r²SCAN with HSE06 band edges predicts that Sb_Ta in orthorhombic tantalum(V) nitride (Wyckoff position 8f, coordinated by 6 N at 2.09 Å on average, μ_Sb − μ_Sb(element) = 0 eV and μ_Ta − μ_Ta(element) = -1.68 eV) (remark: not checked against measurements) has a charge-state +2 formation energy (EF at the VB maximum) of 4.26 eV, a charge-state 0 formation energy (EF at the VB maximum) of 3.68 eV, a charge-state -2 formation energy (EF at the VB maximum) of 8.33 eV and a defect formation energy at mid-gap of 3.68 eV.
DD-r²SCAN predicts that Rh on Al's site in α-Al2O3 (R-3c) (net spin 2 μB at charge -2 and 1 μB at charge -3) (remark: one charge is never the lowest (negative U)) has a configuration coordinate displacement ΔQ for the -2/-3 transition of 7.56 amu^½ Å and a maximum displacement of any atom between the q = -2 and q = -3 geometries of 0.93 Å.
HSE06 + one-dimensional multiphonon theory predicts that W_Sn in rutile stannic oxide (P42/mnm) (net magnetization 0 μB (q = +2), 1 μB (q = +1)) (remark: other routes probably dominate; such values missed their lab check badly, and real capture can be far faster) has a σp(T = 300 K) for direct multiphonon capture of a hole at a defect of charge +1 of 1.5e-24 cm², a σp(T = 450 K) for direct multiphonon capture of a hole at a defect of charge +1 of 1.9e-23 cm² and a direct multiphonon hole capture coefficient at 300 K for the defect in charge state +1 of 1.5e-17 cm³/s.
HISS + one-dimensional multiphonon theory with HSE06 coupling predicts that Ge_N in w-aluminum nitride (net magnetization 3 μB (q = +2), 2 μB (q = +1)) (remark: such values missed their lab check badly, and real capture can be far faster) has a σp(T = 300 K) for direct multiphonon capture of a hole at a defect of charge +1 of 1.7e-24 cm².
optB88-vdW predicts that PCl3 adsorbate on a clean TiSi2(001) substrate (C54 phase) (coverage 0.64 per nm², reacted: split into P (on Si and Ti) and 3 × Cl (on Ti), 3 P-Cl bonds opened) (remark: not checked against measurements; the thin slab distorts; the surface is metastable, as it has a lower form; other products may be lower) has a reactive adsorption energy relative to the gas-phase molecule (negative = exothermic) of -7.27 eV.
hybrid DFT (HSE06) gives F_i–F_i in α-quartz silicon dioxide (P3221) (charge -1, spin 1/2, about C1 symmetry, nucleus: Si with 4 O at 1.60 to 1.66 Å, 1.66 Å from the atom with the most spin) (remark: this charge is never the stable one; HSE06, which gave the structure, may spread the hole too far; the isotropic part lacks core polarization) a ²⁹Si HFC Axx (principal value of smallest magnitude) of 17.7 MHz, a ²⁹Si A-tensor principal component of second-largest magnitude of 21.3 MHz and a ²⁹Si A-tensor eigenvalue of greatest magnitude of 21.6 MHz.
transition-state theory with Eckart tunneling on ωB97M-V//ωB97X-D3(BJ) predicts that the gas-phase reaction Al(CH3)3 + Si(OH)(CH3)(OSiH3)2 → Al(OSi(CH3)(OSiH3)2)(CH3)2 + CH4 (second reactant: a molecular model of a silanol beside a methyl; surface modeled: a low-k organosilicate) (remark: not checked against measurements; overstated, as the saddle lies below the reactants) has a base-10 logarithm of the limiting high-pressure rate constant k∞ in cm³ molecule⁻¹ s⁻¹ at 100 °C of -12.7, a base-10 logarithm of the limiting high-pressure rate constant k∞ in cm³ molecule⁻¹ s⁻¹ at 200 °C of -13.4, a base-10 logarithm of the limiting high-pressure rate constant k∞ in cm³ molecule⁻¹ s⁻¹ at 300 °C of -13.9 and a base-10 logarithm of the limiting high-pressure rate constant k∞ in cm³ molecule⁻¹ s⁻¹ at 400 °C of -14.2.
a mean-field microkinetic model on optB88-vdW//rev-vdW-DF2 (worse than guessing on published processes) predicts that Ir thermal ALD (CpIr(C2H4)2/purge/O3/purge) on Ir(111) (doses: 10 Pa for 2 s then 100 Pa for 10 s, with 5 s purges) (remark: this model missed its lab check; the model has no sink for the precursor's carbon, so any that stays limits growth; saturation is unsure, as dense layers rebuild the surface) has a low-temperature edge of the ALD window for temperatures scanned from 50 to 400 °C of 250 °C.
r²SCAN+rVV10 predicts that one lithium atom on an unsupported, defect-free monolayer of InSe (at the transition state for crossing the sheet) (remark: the spin state depends on the k-mesh) has a Hirshfeld magnetic moment of Li of 0.01 μ_B and a spin moment of the whole cell (N↑ − N↓) of 1 μ_B.
DFT (r2SCAN) gives CsCu4Se3 (P4/mmm) (geometry optimized at the r²SCAN level) a ρλ along the a axis at constant λ of 24.0 ×10⁻¹⁶ Ω m², a ρ₀λ product along c (constant mean free path approximation) of 135 ×10⁻¹⁶ Ω m² and a ρ·λ (constant-MFP model, with ρ taken as 3/Tr σ) of 33.1 ×10⁻¹⁶ Ω m².
DFT (r2SCAN) gives an O atom (bonded to 3 In and 1 Zn at 2.10 to 2.49 Å) in a-InGaZnO (In:Ga:Zn = 3:1:2) (sample 3, generated by quenching, no defect introduced) (remark: such values missed their lab check; a learned potential made the glass) a C_Q (e²qQ/h) of ¹⁷O of 3.82 MHz and an electric field gradient asymmetry parameter of 0.77.
ωB97M-V//ωB97X-D3(BJ) predicts that dissociative electron attachment to gas-phase GaH3(CO) yielding GaH2(CO)⁻ + H (remark: not checked against measurements) has a thermodynamic threshold (T = 0 K) of 2.12 eV.